1. bixbyite indium oxide, Cr replacing In, C2-symmetric In site, charge +1, 2 unpaired electrons, no free-carrier scattering, 1e20 defects/cm³: r2SCAN + T-matrix and Boltzmann transport (remark: this method missed its lab check on dopants that give free carriers; leaves out scattering by the defect's spin or reorientation) κL (300 K, defect mass perturbation only) 13.1 W/(m·K)
2. 3C-silicon carbide [F-43m, cubic], B replacing C, 1×10²⁰ cm⁻³ of defects in the -1 charge state, neglecting phonon-carrier scattering: HSE06 (partly with r2SCAN force constants) + T-matrix and Boltzmann transport (remark: the same calculation in r2SCAN missed its lab check on dopants that give free carriers; the change in the bonds probably reaches beyond the atoms calculated) κL (300 K, defect mass perturbation only) 540 W/(m·K)
3. rhombohedral indium gallium zinc oxide [R3m, rhombohedral], vacancy on Ga's site, ordered cell, q = -3, no phonon-electron scattering, n_def = 1e20 cm⁻³, isotropic average: HSE06 (partly with r2SCAN force constants) + T-matrix and Boltzmann transport (remark: the same calculation in r2SCAN missed its lab check on dopants that give free carriers; the defect's scattering is probably a little low; the real, disordered material conducts heat much less well; a lower structure may have been missed; this charge state may not be the stable one) κL (300 K, boundary MFP 20 nm) 4.51 W/(m·K), κL (300 K, boundary MFP 100 nm) 7.27 W/(m·K), κL (300 K, boundary MFP 1000 nm) 11.9 W/(m·K)
4. cubic magnesium oxide [Fm-3m, cubic], vacancy on O's site, zero net charge: HSE06 (partly with r2SCAN force constants) + T-matrix and Boltzmann transport (remark: the same calculation in r2SCAN missed its lab check; the change in the bonds probably reaches beyond the atoms calculated; a lower structure may have been missed; this charge state may not be the stable one) κL at 300 K with 1 × 10¹⁷ defects/cm³ 54.9 W/(m·K), lattice thermal conductivity at 300 K for a defect concentration of 1 × 10¹⁸ cm⁻³ 54.8 W/(m·K), κph (T = 300 K, n_def = 1 × 10¹⁹ cm⁻³) 54.4 W/(m·K), 300 K lattice thermal conductivity at a defect density of 1E20 cm-3 50.9 W/(m·K), phonon heat conductivity for 1 × 10²¹ defects per cubic centimeter at 300 K 35.4 W/(m·K)
5. zinc-blende GaAs [F-43m], interstitial Zn, charge +2, no free-carrier scattering, 1e20 defects/cm³: PBEsol (partly with r2SCAN force constants) + T-matrix and Boltzmann transport (remark: the same calculation in r2SCAN missed its lab check on dopants that give free carriers; the defect's scattering is probably a little low) κL (300 K, boundary MFP 20 nm) 4.58 W/(m·K), κL (300 K, boundary MFP 100 nm) 8.40 W/(m·K), κL (300 K, boundary MFP 1000 nm) 14.3 W/(m·K)
6. zinc-blende indium arsenide, Ca replacing In, q = -1, without phonon-carrier scattering: HSE06 (partly with r2SCAN force constants) + T-matrix and Boltzmann transport (remark: the same calculation in r2SCAN missed its lab check on dopants that give free carriers; the defect's scattering is probably a little low) κL at 300 K with 1 × 10¹⁷ defects/cm³ 27.2 W/(m·K), lattice thermal conductivity at 300 K for a defect concentration of 1 × 10¹⁸ cm⁻³ 26.4 W/(m·K), κph (T = 300 K, n_def = 1 × 10¹⁹ cm⁻³) 22.0 W/(m·K), 300 K lattice thermal conductivity at a defect density of 1E20 cm-3 12.9 W/(m·K), phonon heat conductivity for 1 × 10²¹ defects per cubic centimeter at 300 K 5.79 W/(m·K)
7. zinc-blende boron arsenide, H replacing As, -1 charge state, 1 unpaired spin, H displaced from the lattice site on relaxation, without phonon-carrier scattering: r2SCAN + T-matrix and Boltzmann transport (remark: this method missed its lab check on dopants that give free carriers; leaves out scattering by the defect's spin or reorientation) κL at 300 K with 1 × 10¹⁷ defects/cm³ 1410 W/(m·K), lattice thermal conductivity at 300 K for a defect concentration of 1 × 10¹⁸ cm⁻³ 1100 W/(m·K), κph (T = 300 K, n_def = 1 × 10¹⁹ cm⁻³) 403 W/(m·K), 300 K lattice thermal conductivity at a defect density of 1E20 cm-3 106 W/(m·K)
8. rutile tin dioxide [P42/mnm, tetragonal], In replacing Sn, charge state -1, free-carrier scattering neglected, defect concentration 1 × 10²⁰ cm⁻³, directionally averaged: PBEsol (partly with r2SCAN force constants) + T-matrix and Boltzmann transport (remark: the same calculation in r2SCAN missed its lab check on dopants that give free carriers) κL (300 K, defect mass perturbation only) 38.3 W/(m·K)
9. cubic carbon [Fd-3m, cubic], interstitial H, 1×10²⁰ cm⁻³ of defects in the -1 charge state, neglecting phonon-carrier scattering: PBEsol (partly with r2SCAN force constants) + T-matrix and Boltzmann transport (remark: the same calculation in r2SCAN missed its lab check on dopants that give free carriers; from a small supercell, whose images affect the defect strongly) lattice thermal conductivity κL at 300 K with the defect modeled as a massless force-constant perturbation 1100 W/(m·K)
10. zinc-blende indium phosphide, Ca replacing In, 1×10²⁰ cm⁻³ of defects in the -1 charge state, neglecting phonon-carrier scattering: PBEsol (partly with r2SCAN force constants) + T-matrix and Boltzmann transport (remark: the same calculation in r2SCAN missed its lab check on dopants that give free carriers) κL (300 K, defect mass perturbation only) 32.0 W/(m·K)
11. wurtzite aluminum nitride [P63mc, hexagonal], Ir replacing Al, charge state +2, free-carrier scattering neglected, defect concentration 1 × 10²⁰ cm⁻³, directionally averaged: r2SCAN + T-matrix and Boltzmann transport (remark: this method missed its lab check on dopants that give free carriers; the defect's scattering is probably a little low) κL (300 K, boundary MFP 20 nm) 27.1 W/(m·K), κL (300 K, boundary MFP 100 nm) 52.2 W/(m·K), κL (300 K, boundary MFP 1000 nm) 73.4 W/(m·K)
12. diamond-cubic Ge [Fd-3m], interstitial Si, charge +2, no free-carrier scattering, 1e20 defects/cm³: PBEsol (partly with r2SCAN force constants) + T-matrix and Boltzmann transport (remark: the same calculation in r2SCAN missed its lab check on dopants that give free carriers; from a small supercell, whose images affect the defect strongly; the host's gap nearly or wholly closes in this functional) κL (300 K, boundary MFP 20 nm) 5.64 W/(m·K), κL (300 K, boundary MFP 100 nm) 10.6 W/(m·K), κL (300 K, boundary MFP 1000 nm) 19.4 W/(m·K)